Computed values

Task: estimate the HSE06 + transition-state theory with a kT/h prefactor result for three-coordinated Si defect (2 × Si, 1 × O neighbors) near the interface of Si(001) with Al2O3 (0.6 Å into the Si from interface 2, the lower (001) face of Si against Al2O3, total charge 0, reaction: Si• + H2O → Si-OH + H) (remark: one path at one site in one model; the molecule starts bonded to another atom; a route with other bond changes is lower; the released atom ends up bonded, not free; an end point may not be fully relaxed; not checked against measurements).
Answer: log10 of the zero-point-corrected forward rate per second (at 125 °C) -5.4 and log10 of the zero-point-corrected forward rate per second (at 400 °C) 2.3

Task: estimate the r2SCAN+rVV10 result for a gain peak (mostly the umbrella of CH3 bonded to Si) in the infrared difference spectrum (after less before, reacting groups only, field normal to the surface, 20 cm-1 line width) of the step O-H* + SiMe3(NMe2) → O-SiMe3* + HNMe2 on hydroxylated (001)-oriented monoclinic HfO2 surface with 7.6 × 10¹⁴ bridging OH/cm² (1.1 nm² cell) (remark: such values missed their lab check in r2SCAN+rVV10; the product may have lower forms).
Answer: harmonic wavenumber 1262 cm-1

Task: estimate the transition-state theory on RPBE-D3(0) on r2SCAN+rVV10 geometries result for one O atom on free-standing pristine monolayer 1H-MoS2 (remark: not checked against measurements; bonds of the sheet break open; rough, by a factor of ten or more; no tunnelling).
Answer: log10 of the rate of crossing the barrier through the sheet in s⁻¹ (from where it lands, 25 °C) -48.8 and log10 of the rate of crossing the barrier through the sheet in s⁻¹ (from where it lands, 400 °C) -14.6

Q: What does r2SCAN give for an O vacancy holding one H (charge 0; as H on metal; the missing O was bonded to 3 Ga; nearest metals Ga at 1.8 Å, Ga at 2.0 Å, Ga at 2.7 Å, Ga at 3.1 Å and Ga at 3.4 Å) in amorphous In-Ga oxide (In:Ga = 1:5) (remark: not checked against measurements; a learned potential made the glass; this form is never the stable one in HSE06)?
A: The standard deviation of the whole ESR pattern from In, Ga and H hyperfine splittings is 114.3 mT, the standard deviation of the whole ESR pattern from In, Ga and H hyperfine splittings (without the nucleus that adds most) is 24.2 mT and the participation ratio of the spin (as a share of a cell of about 180 atoms) is 0.027.

Task: estimate the rev-vdW-DF2 result for cyclic surface species [CH2CH2CH2CHCHCH] on the Al termination of Al3Ti(110).
Answer: net Bader charge on the adsorbate -0.81 e, work function change on adsorption (one adsorbate per 1.4 nm²) -0.30 eV and highest harmonic wavenumber of the adsorbate 3036 cm-1

Q: What does transition-state theory on rev-vdW-DF2//r2SCAN+rVV10 give for the reaction OH* + benzotriazole → C6H4N3* + H2O on a-SiO2 slab with 4.1 surface OH per nm² (1.45 nm² cell, gas at 10 Pa) (remark: not checked against measurements; one patch of a glass that a learned potential made; the slab has a lower form)?
A: The Arrhenius activation energy of desorption of the gaseous product (250 °C) is 0.44 eV and the log10 of the rate constant of desorption of the gaseous product in s⁻¹ (250 °C) is 11.0.

Task: estimate the r2SCAN+rVV10 result for an O atom (in AlClHO; bonded to H and Al, and to Zn of the surface) of the adsorbed product of the step O-AlMeCl* + H2O → O-AlCl(OH)* + CH4 (earlier: AlMe2Cl monomer binds at O-H and loses Me as CH4) on amorphous InGaZnO4 surface with OH at an areal density of 6.9 nm⁻² (coverage 0.86 per nm²) (remark: one small patch, and a learned potential made the glass; the surface is metastable, as it has a lower form; the product may have lower forms).
Answer: bond length O-H 0.96 Å, bond length O-Al 1.79 Å, bond length O-Zn (to the surface) 2.19 Å and height above the adsorbate-free surface's top heavy atom 0.4 Å

Task: estimate the PBEsol result for Cd at the Ga position in hexagonal GaN (charge -1).
Answer: on-site force constant of Cd (softest direction) 12.5 eV/Å², on-site force constant of Cd (intermediate direction) 12.5 eV/Å² and on-site force constant of Cd (stiffest direction) 12.7 eV/Å²

Q: What does ωB97X-D3(BJ) give for gaseous MnOF2⁻ (quintet, anion of: difluorooxomanganese)?
A: The zero-point energy is 0.137 eV.

Q: What does ωB97M(2)//PBE0-D3(BJ) give for the gas-phase reaction CdBr → Cd + Br?
A: The bond dissociation enthalpy at 298 K is 148.5 kJ/mol.

Q: What does LC-ωPBE-D3(BJ)/SMD//B3LYP-D4 give for Si–O bond scission in SiF3-OSi(OSiH3)3, a molecular model of SiO2, via acidic hydrolysis with H3O⁺ in water (3 further explicit waters, etchant at 1 mol/L, associative path) (remark: this method missed its lab check; probably too high, as the hydronium must stay beside the bond)?
A: The Gibbs energy barrier at 25 °C (largest rise from the reactants or any minimum reached first) is 67.0 kJ/mol and the log10 of the Eyring rate per bond in s⁻¹ (25 °C, 1 mol/L of etchant) is 1.1.

Task: estimate the r2SCAN+rVV10 result for the reaction As2(g) → As2* (adsorption of a growth species) on clean Si(111)-2×2 with adatoms (1.54 nm² cell) (remark: not checked against measurements; a bond of the slab itself opens; includes a rearrangement of the surface).
Answer: adsorption energy (negative if bound) -3.29 eV

Task: estimate the harmonic transition-state theory on r2SCAN+rVV10//rev-vdW-DF2 result for CH3C(CH)O* → CH2C(CH)O* + H* on the Si-terminated NiSi2(111) surface (remark: the same calculation in rev-vdW-DF2 missed its lab check on barriers).
Answer: log10 of the forward rate constant in s⁻¹ (200 °C) 2.2, log10 of the forward rate constant in s⁻¹ (300 °C) 3.9, log10 of the forward rate constant in s⁻¹ (400 °C) 5.1 and log10 of the backward rate constant in s⁻¹ (300 °C, per site at unit coverages) 8.0

Q: What does optB88-vdW//rev-vdW-DF2 give for the reaction CH3N(CH)CH3* → CH3N(C)CH3* + H* on Co(0001) (remark: the same calculation in rev-vdW-DF2 missed its lab check)?
A: The activation barrier from the adsorbed reactant is 0.10 eV.

Task: estimate the r2SCAN+rVV10//rev-vdW-DF2 result for the reaction Rh(acac)(CO)2* → Rh(CH3C(O)CHC(CH2)O)(CO)2* + H* on Rh(111) precovered with 1.3 acac per nm² (1.57 nm² cell, acac: acetylacetonate) (remark: the same calculation in rev-vdW-DF2 missed its lab check on clean surfaces' barriers; the slab's lower magnetic state isn't used).
Answer: activation barrier from the adsorbed reactant 0.44 eV, energy of the transition state relative to the gas-phase reactant -3.45 eV and energy of the transition state less that on the clean surface, both relative to the gas 0.17 eV

Q: What does HSE06 give for near-interfacial V_O defect with one N atom added, a-SiO2 on a-InGaZnO4 (3.3 Å into the amorphous InGaZnO4 from interface 1) (remark: one site in one model; this method missed its lab check)?
A: The isotropic N-14 hyperfine coupling of the atom with the most spin (charge state +2) is 36.7 MHz.

Q: What does r2SCAN on r2SCAN+rVV10 geometries give for one CH4 molecule in a-SiN:H with 20 at.% H (Si44N62H26 model) (at one cell's lowest site, centred 2.09 Å from the nearest atom of the undisturbed glass, closest contact H to H 1.94 Å) (remark: not checked against measurements; the glass is a bond-switching model)?
A: The solution energy (from the free gas, negative if bound) is 0.72 eV.

Q: What does TASK on r2SCAN geometries give for ZnO:Ga (P6_3mc, N_Ga = 8.8×10²⁰ cm⁻³, substitutional on 2.08% of the Zn sublattice) (periodic array of neutral dopants, at the undoped r2SCAN lattice, no spin-orbit coupling) (remark: not checked against measurements)?
A: The calculated band gap of the undoped host is 2.066 eV.

Q: What does HISS give for O at the P position in zincblende GaP (net spin 1 μB at charge 0 and 0 μB at charge -1) (remark: one vibration describes it poorly; from an extrapolated curve; such barriers missed their lab check, and real ones can be far lower)?
A: The classical capture barrier from the configuration-coordinate curves (hole capture at charge -1) is 0.16 eV.

Task: estimate the r2SCAN-D4//ωB97X-D3(BJ) result for an intermediate of the gas-phase ligand exchange Ru(EtCp)(dmpd) + AlH3 → RuH(EtCp) + AlH2(dmpd) (singlet, with both the old and the new bonds; dmpd: 2,4-dimethylpentadienyl) (remark: not checked against measurements).
Answer: enthalpy at 298 K relative to the separated reactants -128.9 kJ/mol

Q: What does HSE06 at r2SCAN's lattice give for an Al interstitial in 2H-AlN (charge +1, Cs symmetry)?
A: The bond length Al-N (the shortest at the defect, 72-site cell) is 1.836 Å.

Q: What does r2SCAN + T-matrix and Boltzmann transport give for Ca on C's site in 3C-SiC [F-43m] (charge +3, 1 unpaired electron, Ca relaxed off the site, no free-carrier scattering, 1e20 defects/cm³, 300 K, relaxation-time approximation) (remark: this method missed its lab check on dopants that give free carriers; the defect's scattering is probably a little low; leaves out scattering by the defect's spin or reorientation; may not be converged in the phonon mesh)?
A: The phonon frequency (below which 50% of the heat is carried) is 1.9 THz and the phonon mean free path (below which 50% of the heat is carried) is 3900 nm.

Task: estimate the r2SCAN+rVV10 with HSE06 band edges result for P at the Mo position in 3R-MoS2 [R3m] (with the pure elements as reservoirs) (remark: not checked against measurements).
Answer: formation energy with Fermi level in mid gap 5.06 eV and most stable charge with Fermi level in mid gap -1 e

Task: estimate the HSE06+rVV10 on r2SCAN+rVV10 geometries result for one Mo atom on free-standing 1L 1H-MoS2 with a 21.8°-misoriented 5-7 tilt boundary with S-S bonds (where it lands, in a periodic sheet of 120 atoms) (remark: the cell has a second, opposite boundary; the spin state depends on the k-mesh).
Answer: highest filled level relative to the vacuum (on the atom's side) -5.82 eV and lowest empty level relative to the vacuum (on the atom's side) -5.39 eV

Q: What does rev-vdW-DF2 give for the Cu(100) slab with a single I-for-Cu substitution at 3.6 Å depth?
A: The height of I above the clean surface's top atoms is -3.48 Å, the displacement of I from the lattice site is 0.08 Å, the distance from I to the nearest Cu is 2.64 Å, the Bader charge of I is -0.09 e and the largest displacement of a host atom is 0.28 Å.

Task: estimate the RPBE ΔSCF on r2SCAN+rVV10 geometries result for a W atom (bonded to 6 C, and to Mo of the surface) of intact adsorbed W(CO)6 on uncovered (110) face of molybdenum (coverage 0.89 per nm²) (remark: its lab check passed, but had no case like this; partly dissociated, with a bond stretched by over 18%; its calibration, in a metal, may not carry over; less sure for a transition metal in a compound).
Answer: core-level W 4f7/2 binding energy (from the Fermi level, calibrated to one measured line) 31.47 eV

Task: estimate the rev-vdW-DF2 result for solid Zn(tmeda)(C4H7)2 (C4H7 has SMILES [CH-]=C(C)C) (molecular crystal, space group P21/c, 4 formula units per primitive cell) (remark: this method missed its lab check on differences between like compounds; this functional's sublimation energies depend on the pseudopotentials).
Answer: static sublimation energy (no vibrations) 122.4 kJ/mol, sublimation enthalpy at 298 K (estimated as the static energy minus 2RT) 117.4 kJ/mol, energy to separate the crystal into unrelaxed molecules 128.3 kJ/mol and energy change of a free molecule on relaxing from its shape in the crystal -6.0 kJ/mol

Q: What does RPBE on rescaled r2SCAN geometries give for an unsupported 1.09-nm-thick nanosheet with (110) faces, made of Ir [Fm-3m] (8 atomic layers, with 9.5 O atoms/nm² adsorbed in an ordered layer on the top face) (remark: not checked against measurements)?
A: The adsorption energy per O atom (against ½ O2, negative if bound, without zero-point energy) is -1.65 eV.

Task: estimate the LDA result for w-GaN:La with La at 16.7% of cation sites ((0001) film at -3% biaxial strain, one quasi-random Ga40La8N48 cell) (remark: not checked against measurements).
Answer: electromechanical coupling kt² 0.8 %

Q: What does r2SCAN give for an unsupported 3.1-nm-thick nanosheet with (111) faces, made of Au [Fm-3m] (13 atomic layers, 300 K, current along [10-1]) (remark: not checked against measurements)?
A: The ballistic conductance per width is 35.9 G₀/nm, the ballistic conductance per cross-sectional area is 0.898 ×10¹⁵ S/m², the ratio to the bulk's ballistic conductance per area is 0.996 and the ratio to the bulk's conductivity (at the same constant relaxation time) is 0.952.

Task: estimate the PBEsol on HSE06 geometries result for a defect pair of a H interstitial defect and Mg at the Al position in sapphire (Al2O3) (charge +1, spin 1/2, about C1 symmetry, nucleus: Al with 6 O at 1.85 to 1.95 Å, 1.92 Å from the atom with the most spin) (remark: this charge is never the stable one; the isotropic part lacks core polarization).
Answer: isotropic ²⁷Al hyperfine coupling a -13.5 MHz and axial ²⁷Al hyperfine coupling b (A∥ = a + 2b) 0.74 MHz

Task: estimate the r2SCAN ΔSCF on r2SCAN+rVV10 geometries result for an F atom (bonded to W; one of 6 alike) of intact adsorbed WF6 on NH2/NH-terminated β-Si3N4(0001) with 6.0 NH2 nm⁻² and 6.0 NH nm⁻² (coverage 0.67 per nm²) (remark: not checked against measurements; less sure, as electrons probably drifted into a level that the hole pulls down).
Answer: core-level F 1s binding-energy shift (relative to F bonded to W in gaseous WF6) -3.76 eV and final-state (screening) part of the F 1s shift (relative to F bonded to W in gaseous WF6) -1.21 eV